Task: estimate the PBE+D3(BJ) result for Sb₂SeTe₂ (Cm).
Answer: lattice constant a 14.99 Å, lattice constant b 4.147 Å, lattice constant c 9.440 Å, density 6.560 g/cm³, mean distance to the nearest neighbour 2.827 Å and β of the conventional cell 94.66 °

Q: What does optB88-vdW give for Pb₂Si₃C₅ (P3m1)?
A: The formation energy is 0.71 eV/atom.